Ag2Cl8IrNa in P2/m
functional: r²SCAN+rVV10
Drude plasma frequency: 0.80 eV
root-mean-square Fermi velocity: 1.05 ×10⁵ m/s
ρ·λ: 90.6 ×10⁻¹⁶ Ω m²
smallest principal plasma frequency: 0.74 eV
plasma frequency along the direction where it is highest: 0.91 eV
resistivity–mean free path product along the best axis: 70.4 ×10⁻¹⁶ Ω m²